Relaxed structures from a DFT study of CO adsorbed on hydroxylated monoclinic ZrO2(-111), with 2.3 terminal OH, 2.3 bridging OH and 2.3 H2O per nm²

They can include metastable forms and reference structures, such as a clean host or a free molecule. Learned potentials proposed many of the starting structures, and made any amorphous part.

A slab (CH24O85Zr36), relaxed in r2SCAN+rVV10 with the first 54 atoms held:
146
Lattice="11.9703 0 0 -4.9808 11.1149 0 0 0 28" pbc="T T F"
H 5.86 0.413 5.001
H 0.212 4.119 5
H 6.529 7.819 5
H 2.756 1.686 5.136
H 9.077 5.382 5.142
H 3.428 9.094 5.138
O 3.111 2.58 5.241
H 2.304 3.185 5.204
O -2.541 6.278 5.242
H 8.622 6.88 5.203
O 3.781 9.988 5.242
H 2.974 10.592 5.203
O 6.649 0.411 5.551
O 0.999 4.117 5.552
O 7.317 7.815 5.551
H 7.423 2.475 5.791
H 1.771 6.178 5.792
H -3.879 9.885 5.791
O 7.936 3.178 6.227
O 2.284 6.881 6.227
O -3.366 10.587 6.227
O 10.723 0.509 6.805
O 5.073 4.215 6.805
O -0.578 7.92 6.805
O 4.259 0.51 6.94
O -1.391 4.214 6.941
O 4.928 7.92 6.941
Zr 3.949 6.026 7.35
Zr -1.702 9.731 7.35
Zr 9.599 2.321 7.351
Zr 3.822 2.596 7.441
Zr -1.828 6.301 7.441
Zr 4.492 10.006 7.441
O 8.315 0.715 7.514
O 2.665 4.42 7.515
O -2.986 8.125 7.513
Zr 6.312 0.16 7.612
O 1.773 2 7.566
Zr 0.662 3.865 7.612
O 8.094 5.705 7.568
Zr 6.982 7.569 7.612
O 2.442 9.41 7.565
Zr 0.514 0.441 7.912
Zr 6.833 4.146 7.912
Zr 1.183 7.851 7.912
O 5.869 2.146 8.228
O 0.219 5.851 8.228
O 6.539 9.556 8.228
O -0.573 2.288 8.497
O 5.747 5.994 8.497
O 0.096 9.698 8.497
O 8.567 3.174 8.825
O 2.917 6.88 8.825
O -2.733 10.584 8.825
O 3.772 2.892 9.494
O -1.879 6.594 9.493
O 4.439 10.302 9.493
O 6.675 0.198 9.88
O 1.022 3.904 9.881
O 7.343 7.607 9.877
O 0.22 0.335 10.049
O 6.541 4.038 10.047
O 0.891 7.742 10.048
Zr 5.518 2.042 10.4
Zr -0.133 5.746 10.4
Zr 6.186 9.453 10.399
O 4.252 0.457 10.661
Zr -0.257 2.345 10.676
O -1.401 4.162 10.667
Zr 6.062 6.048 10.657
O 4.918 7.867 10.66
Zr 0.414 9.753 10.659
O 9.735 1.734 10.839
Zr 8.592 3.554 10.848
O 4.084 5.439 10.835
Zr 2.938 7.259 10.845
O -1.564 9.144 10.833
Zr -2.712 10.966 10.843
Zr 8.47 0.147 11.077
Zr 2.82 3.853 11.076
Zr -2.83 7.561 11.071
O 1.793 1.859 11.441
O 8.106 5.561 11.446
O 2.457 9.265 11.449
O 7.312 1.999 11.614
O 1.657 5.701 11.617
O -3.992 9.41 11.605
O 4.572 3.004 11.985
O -1.077 6.712 11.984
O 5.237 10.413 11.983
O -0.254 2.678 12.708
O 6.061 6.395 12.688
O 0.417 10.096 12.691
O 8.919 3.61 13.02
O 3.257 7.309 13.004
O -2.386 11.009 12.998
O 8.111 0.036 13.235
O 2.469 3.746 13.234
O -3.188 7.461 13.219
Zr 1.502 1.742 13.581
Zr 7.81 5.459 13.58
Zr 2.17 9.156 13.591
O 0.251 0.173 13.942
Zr 7.676 2.018 13.864
O 6.568 3.888 13.943
Zr 2.019 5.72 13.868
O 6.33 8.87 13.945
Zr -3.633 9.429 13.861
O 5.669 1.465 13.953
Zr 4.516 3.295 14.029
O 0.004 5.166 13.976
Zr -1.138 7.017 14.023
O 0.918 7.591 13.95
Zr 5.184 10.704 14.027
Zr -1.276 3.581 14.209
Zr 5.043 7.281 14.163
Zr -0.601 10.988 14.161
O 9.721 1.651 14.546
O 4.063 5.379 14.558
O -1.583 9.084 14.559
O 3.272 1.681 14.685
O -2.408 5.438 14.675
O 3.93 9.093 14.695
O 0.468 2.698 15.253
O 6.719 6.437 15.27
O 1.073 10.14 15.272
H 0.974 3.405 15.691
H 7.233 7.157 15.684
H 1.586 10.852 15.694
O 7.334 1.745 15.929
O 1.668 5.43 15.933
O -3.987 9.109 15.919
O 5.218 3.303 16.247
O -0.441 6.972 16.249
O 5.899 10.699 16.244
H 11.272 0.465 16.323
H 6.019 2.698 16.287
H 5.576 4.196 16.344
H 0.378 6.381 16.268
H 6.686 10.071 16.275
H -0.103 7.868 16.383
H 8.126 1.685 16.47
H 2.461 5.438 16.477
H -3.196 9.103 16.465
C -1.735 3.894 16.721
O 10.006 4.135 17.794

A slab (CH24O85Zr36), relaxed in r2SCAN+rVV10 with the first 54 atoms held:
146
Lattice="11.9703 0 0 -4.9808 11.1149 0 0 0 28" pbc="T T F"
H 5.86 0.413 5.001
H 0.212 4.119 5
H 6.529 7.819 5
H 2.756 1.686 5.136
H 9.077 5.382 5.142
H 3.428 9.094 5.138
O 3.111 2.58 5.241
H 2.304 3.185 5.204
O -2.541 6.278 5.242
H 8.622 6.88 5.203
O 3.781 9.988 5.242
H 2.974 10.592 5.203
O 6.649 0.411 5.551
O 0.999 4.117 5.552
O 7.317 7.815 5.551
H 7.423 2.475 5.791
H 1.771 6.178 5.792
H -3.879 9.885 5.791
O 7.936 3.178 6.227
O 2.284 6.881 6.227
O -3.366 10.587 6.227
O 10.723 0.509 6.805
O 5.073 4.215 6.805
O -0.578 7.92 6.805
O 4.259 0.51 6.94
O -1.391 4.214 6.941
O 4.928 7.92 6.941
Zr 3.949 6.026 7.35
Zr -1.702 9.731 7.35
Zr 9.599 2.321 7.351
Zr 3.822 2.596 7.441
Zr -1.828 6.301 7.441
Zr 4.492 10.006 7.441
O 8.315 0.715 7.514
O 2.665 4.42 7.515
O -2.986 8.125 7.513
Zr 6.312 0.16 7.612
O 1.773 2 7.566
Zr 0.662 3.865 7.612
O 8.094 5.705 7.568
Zr 6.982 7.569 7.612
O 2.442 9.41 7.565
Zr 0.514 0.441 7.912
Zr 6.833 4.146 7.912
Zr 1.183 7.851 7.912
O 5.869 2.146 8.228
O 0.219 5.851 8.228
O 6.539 9.556 8.228
O -0.573 2.288 8.497
O 5.747 5.994 8.497
O 0.096 9.698 8.497
O 8.567 3.174 8.825
O 2.917 6.88 8.825
O -2.733 10.584 8.825
O 3.772 2.893 9.493
O -1.879 6.594 9.493
O 4.439 10.303 9.493
O 6.675 0.198 9.88
O 1.022 3.904 9.881
O 7.342 7.607 9.877
O 0.22 0.336 10.049
O 6.541 4.038 10.047
O 0.891 7.743 10.048
Zr 5.517 2.042 10.4
Zr -0.134 5.746 10.4
Zr 6.186 9.453 10.399
O 4.251 0.457 10.66
Zr -0.258 2.346 10.676
O -1.401 4.162 10.666
Zr 6.062 6.048 10.657
O 4.917 7.867 10.659
Zr 0.414 9.753 10.659
O 9.735 1.734 10.84
Zr 8.591 3.554 10.848
O 4.084 5.439 10.836
Zr 2.937 7.259 10.845
O -1.564 9.144 10.834
Zr -2.713 10.967 10.843
Zr 8.47 0.147 11.077
Zr 2.819 3.853 11.076
Zr -2.831 7.562 11.071
O 1.793 1.859 11.442
O 8.105 5.561 11.446
O 2.457 9.265 11.448
O 7.312 1.999 11.614
O 1.656 5.701 11.617
O -3.992 9.41 11.605
O 4.571 3.003 11.985
O -1.077 6.711 11.984
O 5.236 10.412 11.983
O -0.254 2.68 12.708
O 6.061 6.397 12.688
O 0.417 10.098 12.691
O 8.919 3.611 13.02
O 3.257 7.309 13.004
O -2.386 11.01 12.998
O 8.111 0.036 13.236
O 2.469 3.746 13.235
O -3.188 7.462 13.219
Zr 1.502 1.743 13.582
Zr 7.809 5.46 13.58
Zr 2.17 9.157 13.59
O 0.25 0.174 13.94
Zr 7.676 2.019 13.865
O 6.567 3.889 13.94
Zr 2.018 5.721 13.868
O 0.918 7.592 13.948
O 6.33 8.87 13.946
Zr -3.633 9.429 13.861
O 5.669 1.466 13.956
Zr 4.515 3.296 14.029
O 0.004 5.167 13.979
Zr -1.138 7.019 14.023
Zr 5.184 10.705 14.028
Zr -1.276 3.581 14.209
Zr 5.042 7.282 14.162
Zr -0.601 10.989 14.161
O 9.721 1.651 14.544
O 4.063 5.38 14.557
O -1.583 9.085 14.559
O 3.271 1.682 14.686
O -2.409 5.44 14.676
O 3.93 9.094 14.696
O 0.465 2.698 15.254
O 6.717 6.435 15.271
O 1.072 10.138 15.273
H 0.968 3.404 15.696
H 7.231 7.153 15.687
H 1.586 10.848 15.698
O 7.336 1.755 15.93
O 1.669 5.437 15.935
O -3.985 9.111 15.919
O 5.216 3.309 16.246
O 5.899 10.7 16.244
H 11.272 0.465 16.324
H 6.02 2.707 16.288
H 5.571 4.204 16.341
H 0.38 6.388 16.27
O -0.44 6.977 16.25
H 6.685 10.071 16.276
H -0.103 7.874 16.383
H 8.128 1.697 16.472
H 2.462 5.444 16.479
H -3.193 9.105 16.464
C 10.197 3.927 16.714
O 9.931 4.211 17.768

A slab (CH24O85Zr36), relaxed in r2SCAN+rVV10 with the first 54 atoms held:
146
Lattice="11.9703 0 0 -4.9808 11.1149 0 0 0 28" pbc="T T F"
H 5.86 0.413 5.001
H 0.212 4.119 5
H 6.529 7.819 5
H 2.756 1.686 5.136
H 9.077 5.382 5.142
H 3.428 9.094 5.138
O 3.111 2.58 5.241
H 2.304 3.185 5.204
O -2.541 6.278 5.242
H 8.622 6.88 5.203
O 3.781 9.988 5.242
H 2.974 10.592 5.203
O 6.649 0.411 5.551
O 0.999 4.117 5.552
O 7.317 7.815 5.551
H 7.423 2.475 5.791
H 1.771 6.178 5.792
H -3.879 9.885 5.791
O 7.936 3.178 6.227
O 2.284 6.881 6.227
O -3.366 10.587 6.227
O 10.723 0.509 6.805
O 5.073 4.215 6.805
O -0.578 7.92 6.805
O 4.259 0.51 6.94
O -1.391 4.214 6.941
O 4.928 7.92 6.941
Zr 3.949 6.026 7.35
Zr -1.702 9.731 7.35
Zr 9.599 2.321 7.351
Zr 3.822 2.596 7.441
Zr -1.828 6.301 7.441
Zr 4.492 10.006 7.441
O 8.315 0.715 7.514
O 2.665 4.42 7.515
O -2.986 8.125 7.513
Zr 6.312 0.16 7.612
O 1.773 2 7.566
Zr 0.662 3.865 7.612
O 8.094 5.705 7.568
Zr 6.982 7.569 7.612
O 2.442 9.41 7.565
Zr 0.514 0.441 7.912
Zr 6.833 4.146 7.912
Zr 1.183 7.851 7.912
O 5.869 2.146 8.228
O 0.219 5.851 8.228
O 6.539 9.556 8.228
O -0.573 2.288 8.497
O 5.747 5.994 8.497
O 0.096 9.698 8.497
O 8.567 3.174 8.825
O 2.917 6.88 8.825
O -2.733 10.584 8.825
O 3.77 2.893 9.493
O -1.877 6.599 9.494
O 4.44 10.299 9.493
O 6.673 0.197 9.877
O 1.024 3.903 9.88
O 7.343 7.609 9.882
O 0.222 0.333 10.047
O 6.54 4.041 10.049
O 0.89 7.743 10.048
Zr 5.516 2.043 10.399
Zr -0.133 5.748 10.4
Zr 6.187 9.451 10.4
O 4.247 0.457 10.658
Zr -0.256 2.344 10.659
O -1.399 4.162 10.66
Zr 6.063 6.051 10.676
O 4.919 7.867 10.666
Zr 0.411 9.753 10.656
O 9.736 1.734 10.833
Zr 8.588 3.557 10.842
O 4.084 5.439 10.84
Zr 2.941 7.259 10.848
O -1.567 9.144 10.837
Zr -2.713 10.964 10.846
Zr 8.47 0.152 11.071
Zr 2.82 3.853 11.077
Zr -2.831 7.558 11.076
O 1.788 1.856 11.448
O 8.113 5.564 11.442
O 2.455 9.266 11.445
O 7.308 2 11.604
O 1.662 5.704 11.614
O -3.994 9.406 11.617
O 4.567 3.002 11.983
O -1.079 6.707 11.985
O 5.242 10.416 11.984
O -0.252 2.689 12.691
O 6.066 6.386 12.708
O 0.411 10.102 12.687
O 8.915 3.6 12.998
O 3.269 7.316 13.02
O -2.393 11.014 13.004
O 8.112 0.052 13.219
O 2.46 3.741 13.235
O -3.181 7.452 13.235
Zr 1.501 1.747 13.59
Zr 7.822 5.449 13.581
Zr 2.159 9.165 13.579
O 0.248 0.182 13.947
O 5.66 1.461 13.946
Zr 7.668 2.02 13.861
O 6.57 3.879 13.939
Zr 2.026 5.725 13.864
O 0.917 7.595 13.94
Zr -3.632 9.426 13.868
Zr 4.514 3.295 14.027
O 0.019 5.171 13.956
Zr -1.135 7.001 14.03
O 6.324 8.872 13.978
Zr 5.182 10.724 14.022
Zr -1.271 3.579 14.161
Zr 5.044 7.287 14.209
Zr -0.608 10.987 14.163
O 4.071 5.357 14.543
O 9.718 1.675 14.559
O -1.587 9.085 14.558
O 3.26 1.684 14.696
O -2.379 5.387 14.686
O 3.911 9.145 14.675
O 0.403 2.729 15.273
O 6.784 6.402 15.254
O 1.069 10.141 15.271
H 0.916 3.44 15.697
H 7.289 7.106 15.697
H 1.582 10.86 15.685
O 7.315 1.705 15.919
O 1.687 5.46 15.929
O -3.981 9.143 15.934
O 5.23 3.295 16.243
O -0.432 7.013 16.247
O 5.879 10.682 16.248
H 6.018 2.668 16.276
H 5.621 4.177 16.321
H 0.371 6.41 16.288
H -0.075 7.907 16.342
H 6.699 10.092 16.268
H 11.197 0.464 16.38
H 8.107 1.7 16.465
H 2.479 5.399 16.471
H -3.188 9.151 16.478
C 4.542 7.63 16.713
O 4.263 7.907 17.765

A slab (CH24O85Zr36), relaxed in r2SCAN+rVV10 with the first 54 atoms held:
146
Lattice="11.9703 0 0 -4.9808 11.1149 0 0 0 28" pbc="T T F"
H 5.86 0.413 5.001
H 0.212 4.119 5
H 6.529 7.819 5
H 2.756 1.686 5.136
H 9.077 5.382 5.142
H 3.428 9.094 5.138
O 3.111 2.58 5.241
H 2.304 3.185 5.204
O -2.541 6.278 5.242
H 8.622 6.88 5.203
O 3.781 9.988 5.242
H 2.974 10.592 5.203
O 6.649 0.411 5.551
O 0.999 4.117 5.552
O 7.317 7.815 5.551
H 7.423 2.475 5.791
H 1.771 6.178 5.792
H -3.879 9.885 5.791
O 7.936 3.178 6.227
O 2.284 6.881 6.227
O -3.366 10.587 6.227
O 10.723 0.509 6.805
O 5.073 4.215 6.805
O -0.578 7.92 6.805
O 4.259 0.51 6.94
O -1.391 4.214 6.941
O 4.928 7.92 6.941
Zr 3.949 6.026 7.35
Zr -1.702 9.731 7.35
Zr 9.599 2.321 7.351
Zr 3.822 2.596 7.441
Zr -1.828 6.301 7.441
Zr 4.492 10.006 7.441
O 8.315 0.715 7.514
O 2.665 4.42 7.515
O -2.986 8.125 7.513
Zr 6.312 0.16 7.612
O 1.773 2 7.566
Zr 0.662 3.865 7.612
O 8.094 5.705 7.568
Zr 6.982 7.569 7.612
O 2.442 9.41 7.565
Zr 0.514 0.441 7.912
Zr 6.833 4.146 7.912
Zr 1.183 7.851 7.912
O 5.869 2.146 8.228
O 0.219 5.851 8.228
O 6.539 9.556 8.228
O -0.573 2.288 8.497
O 5.747 5.994 8.497
O 0.096 9.698 8.497
O 8.567 3.174 8.825
O 2.917 6.88 8.825
O -2.733 10.584 8.825
O 3.77 2.894 9.493
O -1.879 6.599 9.494
O 4.441 10.302 9.493
O 6.674 0.197 9.878
O 1.024 3.902 9.879
O 7.344 7.609 9.88
O 0.222 0.334 10.048
O 6.54 4.04 10.048
O 0.891 7.743 10.048
Zr 5.516 2.043 10.4
Zr -0.133 5.747 10.401
Zr 6.187 9.451 10.4
O 4.248 0.457 10.658
Zr -0.256 2.344 10.66
O -1.401 4.162 10.66
Zr 6.062 6.051 10.667
O 4.918 7.867 10.659
Zr 0.413 9.754 10.658
O 9.736 1.735 10.836
Zr 8.588 3.557 10.844
O 4.086 5.439 10.84
Zr 2.94 7.259 10.847
O -1.565 9.145 10.838
Zr -2.712 10.965 10.846
Zr 8.471 0.151 11.074
Zr 2.82 3.853 11.078
Zr -2.83 7.559 11.077
O 1.788 1.857 11.45
O 8.107 5.564 11.447
O 2.458 9.267 11.446
O 7.309 2 11.607
O 1.661 5.702 11.612
O -3.992 9.406 11.615
O 4.567 3.002 11.985
O -1.081 6.707 11.986
O 5.242 10.415 11.984
O -0.251 2.692 12.692
O 6.064 6.404 12.7
O 0.416 10.106 12.688
O 8.915 3.604 13
O 3.268 7.311 13.01
O -2.39 11.016 13.003
O 8.115 0.05 13.227
O 2.464 3.745 13.238
O -3.181 7.452 13.237
Zr 1.502 1.748 13.591
Zr 7.823 5.453 13.586
Zr 2.169 9.162 13.583
O 0.25 0.183 13.948
Zr 7.671 2.022 13.864
O 6.569 3.887 13.934
Zr 2.025 5.727 13.866
O 0.918 7.596 13.936
Zr -3.63 9.429 13.868
O 5.663 1.465 13.953
Zr 4.515 3.299 14.03
O 0.017 5.172 13.958
Zr -1.133 7.003 14.031
O 6.332 8.873 13.969
Zr 5.184 10.714 14.025
Zr -1.27 3.578 14.163
Zr 5.048 7.281 14.191
Zr -0.603 10.988 14.162
O 4.073 5.37 14.55
O 9.72 1.675 14.558
O -1.583 9.086 14.557
O 3.262 1.685 14.694
O -2.383 5.389 14.689
O 3.926 9.119 14.67
O 0.405 2.73 15.273
O 6.758 6.415 15.259
O 1.074 10.14 15.271
H 0.919 3.44 15.699
H 7.267 7.123 15.694
H 1.586 10.856 15.69
O 7.32 1.727 15.923
O 1.685 5.46 15.928
O -3.981 9.139 15.933
O 5.225 3.301 16.243
O -0.428 7.011 16.244
O 5.881 10.677 16.249
H 6.021 2.686 16.277
H 5.598 4.19 16.334
H 0.377 6.407 16.281
H -0.072 7.905 16.343
H 6.699 10.086 16.269
H 11.199 0.459 16.382
H 8.111 1.723 16.47
H 2.481 5.44 16.467
H -3.189 9.144 16.479
O 4.638 7.565 16.929
C 4.656 8.09 17.928
